DFT results

Calculations on ZnMgS2 in No. 160 with LDA yield an enthalpy of formation of -1.2 eV atom⁻¹.

With r2SCAN, we obtain for CoZrF6 in R-3 an enthalpy of formation of -3.4 eV atom⁻¹.